{"compound": "TaZrN", "space_group": "P4/nmm, tetragonal", "method": "DFT-PBEsol", "mass density [g/cm^3]": 10.95, "mean nearest-neighbour distance [Å]": 2.200, "unit-cell edge length a [Å]": 3.085, "lattice parameter c [Å]": 9.114, "mean first-shell distance at the Zr site [Å]": 2.240}